Calculated properties

DFT (r2SCAN) gives the recoil ejection of H from the surface of initially adsorbate-free Mo(110) slab with H added at an areal density of 14.3 nm⁻² (outermost H atom with 3 H-Mo bonds to the surface, recoil along the outward surface normal, 0.84 nm² cell, 0 K) a pre-kick mean H-Mo bond length to the surface of 1.98 Å, an initial Bader charge of the H recoil atom of -0.41 e and an average net atomic charge (Bader) per Mo atom bonded to it before the recoil is applied of 0.36 e.
DFT (r2SCAN) predicts that Zr on Sc's site next to a vacancy of Sc in cubic Sc2O3 (Ia-3) (charge -2, on the Sc site with 6 O at 2.12 Å and the Sc site with 6 O at 2.08 to 2.16 Å, atom: Zr with 6 O at 1.98 to 2.21 Å, part of the defect) has a QTAIM atomic charge of Zr in the ground state of 2.59 e.
DFT (r2SCAN) gives an O atom (of a hydroxyl; neighbours Zn at 2.01 Å (which has 4 O), Zn at 2.11 Å (4 O), In at 2.21 Å (6 O); H at 0.975 Å; 0.98 Å from the defect) at interstitial H (charge -1; as a hydroxyl; nearest metals In at 2.4 Å, Zn at 2.5 Å, Zn at 2.5 Å, In at 2.6 Å and Zn at 3.4 Å) in amorphous In-Zn oxide (In:Zn = 1:2) (remark: not checked against measurements; a learned potential made the glass; it may ionize in a larger cell; metals trap two of the electrons, and in HSE06 such forms are almost never as stable as charge +1; without the cell's charged background, about 0.2 eV higher per unit of positive charge; with the core hole its sign may differ) an initial-state O 1s core-level binding energy shift relative to the O average in the defect-free film of 1.21 eV and an O 1s binding energy shift without final-state effects, relative to the same atom in the absence of the defect of 0.47 eV.
HISS + one-dimensional multiphonon theory with HSE06 coupling gives Ti on Y's site in cubic Y2O3 (Ia-3) (on the Y site with 6 O neighbours at a mean 2.28 Å, net spin 0 μB at charge +1 and 1 μB at charge 0) (remark: other routes probably dominate; such values missed their lab check badly, and real capture can be far faster) an electron trapping cross-section at 300 K, direct multiphonon mechanism, trap charge +1 before capture of 5.4e-17 cm².
DFT (r2SCAN) predicts that substitutional V on the Si site at a perfect screw dislocation in Si (No. 227) (Burgers vector 1/2⟨110⟩, line along ⟨110⟩, core structure: glide set, reconstructed with a double period, one defect per 15.4 Å of line) (remark: this method missed its lab check) has a binding energy to the dislocation (positive = attractive) at a Fermi level 0.21 eV above the VBM of 1.02 eV and a binding energy to the dislocation (positive = attractive) at a Fermi level 0.57 eV above the VBM of 0.94 eV.
DFT (r2SCAN) predicts that Si on As's site next to Si on B's site in cubic BAs (F-43m) (charge 0) (remark: such values missed their lab check, which had only other elements; one k-point can split like atoms by about 0.3 eV) has a B 1s ΔBE (initial state, defective minus perfect crystal, 3-atom average at 2.5 Å from the defect center) of -0.70 eV.
hybrid DFT (HSE06) gives N_O near the Al2O3/Al0.25Ga0.75N(0001) interface (a-Al2O3/Al0.25Ga0.75N(000-1) N-face, interface 2, 2.9 Å into the a-Al2O3, site bonded to 3 Al) (remark: one site in one model; this method missed its lab check) an A_iso(17O) of the atom with the highest spin population, q = +3 of -39.9 MHz.
hybrid DFT (HSE06) gives an N vacancy near the Si3N4/polar-GaN interfaces (GaN(0001)/a-Si3N4, Ga face, interface 1, distance 5.1 Å into a-Si3N4) (remark: one site in one model; includes a wider rearrangement of the stack; this method missed its lab check) a Fermi level position above the GaN VBM where the stable charge state changes between +1 and 0 of 2.46 eV.
DFT (PBEsol) gives the band of the rock of SH2 bonded to Zn (mixed with the wag of SH2 bonded to Zn; the higher in wavenumber of 2 such; one mode per cell) at the reacting site after the step S-H* + HfCl4 → S-HfCl3* + HCl on H2S/zb-ZnS(110) (one molecule per top-layer Zn, 1/3 dissociated into SH and H) (in-plane cell area of 1.2 nm²) (remark: not checked against measurements; the product may have lower forms) an IR band intensity per simulation cell (electric field along the surface normal) of 0.2 km/mol.
r²SCAN on HSE06 geometries gives vanadium replacing aluminum in AlN (charge +1, spin 1/2, about Cs symmetry, nucleus: V with 4 N at 1.87 to 1.91 Å, part of the defect and with the most spin) (remark: transition-metal guests' couplings missed their lab check; sensitive to the k-mesh; the orbital term is left out, and may be large) an isotropic hyperfine constant a_iso of vanadium-51 of -48.6 MHz and an A_dip(⁵¹V) (A∥ = A_iso + 2A_dip) of -92.4 MHz.
HSE06 (partly with r²SCAN force constants) + T-matrix and Boltzmann transport predicts that Fe_i in InN (q = +2, S = 4/2, n_def = 1×10²⁰ cm⁻³, without phonon–carrier scattering, orientational average) (remark: the same calculation in r2SCAN missed its lab check on dopants that give free carriers; the defect's scattering is probably a little low; leaves out scattering by the defect's spin or reorientation) has a reduction in lattice thermal conductivity at 300 K of 58 % and an added lattice thermal resistivity Δ(1/κL) at 300 K of 10 m K/kW.
ωB97X-D3(BJ) predicts that the gas-phase insertion pathway from CrO2Cl2 + SiF2 to CrO2(SiClF2)Cl (remark: a species has a lower, rearranged form) has an entropy of reaction at 298 K and 1 bar of -150.4 J/(mol K) and a change in zero-point energy on reaction of 6.0 kJ mol⁻¹.